| compound | symmetry | case | theory | remark | E_f [eV per atom] |
|---|---|---|---|---|---|
| Mg-Sc-Ni compound MgScNi | Cmcm | - | r2SCAN+rVV10 | - | -0.31 |
| Ba4PdAu | C2/c | - | SevenNet-l3i5 (machine-learned potential) | - | -0.53 |
| La-Au-Al-Ga compound La3Au3Al5Ga | Cm | - | DFT (PBEsol) | - | -0.61 |
| Ca-Rh-Cu compound Ca3RhCu | Pmmn | - | GAM | doubtful: it relaxed to a cell whose proportions differ from the given one's by over 8% | -0.02 |
| NiRhCo8Pt | Cm | - | DFT (PBEsol) | - | 0.01 |
| MgMn2Cl6 (magnesium manganese chloride) | C2/m | 2D sheet, 1L | SevenNet-0 (machine-learned potential) | not the ground state; doubtful: it includes the strain energy of another functional's geometry | -1.44 |
| Zr-Ni-Au compound Zr2Ni2Au | P4/mbm | - | SCAN+rVV10 | doubtful: it includes the strain energy of another functional's geometry | -0.69 |
| HfWO4 (hafnium tungsten oxide) | Cmmm | - | DFT (PBEsol) | - | -2.57 |
| ScAuGa | P63/mmc | - | WC | doubtful: it includes the strain energy of another functional's geometry | -0.78 |
| AgAsS | Pnma | - | DFT (LDA) | doubtful: it includes the strain energy of another functional's geometry | -0.07 |
| Cs4Tl4Te4SeS | P-1 | - | PET-OMAD-S (machine-learned potential) | - | -0.64 |
| Sr4MgZn3 | I4/mmm | - | MS-B86bl | doubtful: it includes the strain energy of another functional's geometry | -0.07 |
| Ru-Al-Ga compound Ru2AlGa3 | C2 | - | PET-OMat-S+D3(BJ) (machine-learned potential) | - | -0.48 |
| Bi6TeO12 | R-3 | - | DFT (PBEsol) | - | -1.25 |
| Mn-Fe compound MnFe4 | I4/mmm | - | OFR2 | - | 0.03 |
| VHf2TaC4 (vanadium hafnium tantalum carbide) | R-3m | - | DFT (LDA) | doubtful: it includes the strain energy of another functional's geometry | -0.78 |